Calculated properties

| crystal | symmetry | system | method | result |
|---|---|---|---|---|
| ScO(HCO2) | Pmm2 | - | r²SCAN, of the electrons alone, at long wavelengths | refractive index 1.830; birefringence 0.507 |
| rhombohedral KScTe₂ | R3̄m | - | r²SCAN+rVV10 | lowest optical vibration at Γ 95 cm⁻¹; highest vibration at Γ, with the longitudinal shift 252 cm⁻¹ |
| monoclinic indium(III) chloride | C2/m | - | HSE | calculated band gap 4.76 eV |
| trigonal YbMgS₂ | P3m1 | - | r²SCAN | volume 22.8 Å³ per atom |
| tetragonal BaZnPF | P4/nmm | - | HSE | calculated least direct gap 1.22 eV |
| orthorhombic Cd(NO₃)Cl | Pnma | - | r²SCAN+rVV10 | energy of formation -0.77 eV per atom |
| orthorhombic LiBaIn₄ | Pmma | - | r²SCAN | share of sunlight that a flat surface absorbs 28 %; plasmonic quality −ε1/ε2 at 250 nm 1.30; reflectance at 250 nm 61 %; transmittance of daylight through a film 10 nm thick 16 %; contrast of the reflectance between polarisations at 250 nm 6 points |
| triclinic Hg₃InSe₄Br | P1 | - | r²SCAN+rVV10 | energy of formation -0.41 eV per atom |
| orthorhombic Dy₅ZrS₈ | Immm | wavelength: 555, thickness: 200 | PBEsol, for the best-conducting or the mean polarisation | energy of the lowest plasmon for the best-conducting or the mean polarisation 1.64 eV |
| monoclinic K₂CaZrO₄ | C2/m | - | HSE | calculated least direct gap 4.99 eV |
| monoclinic FeGeS | P2₁/c | - | r²SCAN, of the electrons alone | refractive index 4.597; birefringence 0.409 |
| tetragonal KMnSb | P4/nmm | - | r²SCAN | holes' distance to the next band at their edge 0.00 eV; electrons' least distance to the next band, among the states near their edge 0.00 eV; holes' least distance to the next band, among the states near their edge 0.00 eV |